thermal ALD of Mo on Mo(110) from MoHCp(CO)3, then O3, doses: 10 Pa for 2 s then 100 Pa for 10 s, with 5 s purges / a mean-field microkinetic model on rev-vdW-DF2 (worse than guessing on published processes) (remark: this model missed its lab check; the model has no sink for the precursor's carbon, so any that stays limits growth; saturation is unsure, as dense layers rebuild the surface; self-limited growth) / net growth per cycle (GPC) of Mo at 400 °C 3.8 atoms/nm²
thermal ALD of MoSi2 on Si-terminated tetragonal MoSi2(112) from MoH2Cp2, then SiH4, doses: 10 Pa for 2 s then 100 Pa for 10 s, with 5 s purges / a mean-field microkinetic model on optB88-vdW//rev-vdW-DF2 (worse than guessing on published processes) (remark: this model missed its lab check; growth from the precursor alone may be false; the model has no sink for the precursor's carbon, so any that stays limits growth; saturation is unsure, as dense layers rebuild the surface; no growth of MoSi2, with solid SiC favoured; that may be false, as this functional puts deposition too far uphill; not yet steady) / net growth per cycle (GPC) of Mo at 100 °C 0.00 atoms/nm² / net growth per cycle (GPC) of Si at 100 °C 0.00 atoms/nm² / net growth per cycle (GPC) of Mo at 300 °C 0.00 atoms/nm² / net growth per cycle (GPC) of Si at 300 °C 0.00 atoms/nm²
thermal AB-cycle ALD of Mo3Si (A = MoO2Br2, B = SiH2I2) on Si-terminated Mo3Si(110), doses: 10 Pa for 2 s then 100 Pa for 10 s, with 5 s purges / a mean-field microkinetic model on RPBE//rev-vdW-DF2 (worse than guessing on published processes) (remark: this model missed its lab check; some by-products' volatility is assumed; saturation is unsure, as dense layers rebuild the surface; no growth of Mo3Si, with solid SiO2 favoured; that may be false, as this functional puts deposition too far uphill) / net growth per cycle (GPC) of Mo at 100 °C 0.00 atoms/nm² / net growth per cycle (GPC) of Si at 100 °C 0.00 atoms/nm² / net growth per cycle (GPC) of Mo at 200 °C 0.00 atoms/nm² / net growth per cycle (GPC) of Si at 200 °C 0.00 atoms/nm² / net growth per cycle (GPC) of Mo at 300 °C 0.00 atoms/nm² / net growth per cycle (GPC) of Si at 300 °C 0.00 atoms/nm²